First-principles data

Within DFT-r2SCAN, LaCaO2 [I4_1/amd, No. 141] is found to have an atomic volume of 15.6 A^3/atom. Within r2SCAN+rVV10, Mn2LiCsP2 [P4/nmm, No. 129] is found to have a shear modulus G of 28 GPa and a modulus of elasticity of 64 GPa.